DFT results

alpha-CsReO4 (I41/amd), (001) surface, 11.0 Å film by HSE06@PBE → calculated band gap 5.88 eV
SrPt2CuSi2 (P-3m1) by PBEsol → calculated band gap 0.00 eV
CoIrPd6Zn8 (I4/mmm) by PBEsol → calculated band gap 0.00 eV
ScTeSe4 (C2/m), free-standing 2D crystal, 2L by HSE12s+SOC → calculated band gap 0.00 eV